DFT results

r2SCAN+rVV10 gives SnIrS3 (P2_1/m, #11) an exfoliation energy (E_exf) of 21.8 meV Å⁻², an exfoliation energy E_exf of 51 meV/atom, an exfoliation energy from a more stable stacking of 23.0 meV Å⁻², a monolayer DOS at EF of 0.27 per eV per atom and a single-layer band overlap of 0.25 eV.
r2SCAN+rVV10 gives Ti3NbS8 (R-3m, #166) an exfoliation energy (E_exf) of 20.1 meV Å⁻², an exfoliation energy E_exf of 67 meV/atom, an exfoliation energy from a more stable stacking of 22.8 meV Å⁻², a monolayer DOS at EF of 0.46 per eV per atom and a work function W of the 2D sheet of 5.71 eV.
r2SCAN+rVV10 gives CaAg2F12 (P-4m2) an exfoliation energy (E_exf) of 10.5 meV Å⁻², an exfoliation energy E_exf of 25 meV/atom, an ionisation energy of the monolayer of 10.81 eV, a monolayer electron affinity of 9.15 eV and a layer thickness between outermost atomic planes of 7.18 Å.
r2SCAN+rVV10 predicts that Ca(ClO2)2 (Ccce, #68) has an exfoliation energy (E_exf) of 21.6 meV Å⁻², an exfoliation energy E_exf of 50 meV/atom, an ionisation energy of the monolayer of 5.08 eV and a monolayer electron affinity of 1.60 eV.
r2SCAN+rVV10 predicts that AuBO3 (P21/c) has an exfoliation energy (E_exf) of 27.5 meV Å⁻², an exfoliation energy E_exf of 88 meV/atom and an exfoliation energy from a more stable stacking of 28.2 meV Å⁻².
r2SCAN+rVV10 gives LiCrP2Se6 (C2) an exfoliation energy (E_exf) of 16.1 meV Å⁻², an exfoliation energy E_exf of 55 meV/atom, an ionisation energy of the monolayer of 6.07 eV, a monolayer electron affinity of 4.40 eV and a M_tot (monolayer) of 3 μB per formula unit.
r2SCAN+rVV10 gives Ni2HfTe3 (P21/m) an exfoliation energy (E_exf) of 22.0 meV Å⁻², an exfoliation energy E_exf of 77 meV/atom, a monolayer DOS at EF of 0.44 per eV per atom, a work function W of the 2D sheet of 4.87 eV and a M_tot (monolayer) of 1.12 μB per formula unit.
r2SCAN+rVV10 predicts that Ba2PdAl (R3m, #160) has an exfoliation energy (E_exf) of 33.7 meV Å⁻², an exfoliation energy E_exf of 146 meV/atom, a monolayer DOS at EF of 0.81 per eV per atom, a work function W of the 2D sheet of 2.59 eV and a M_tot (monolayer) of 0.21 μB per formula unit.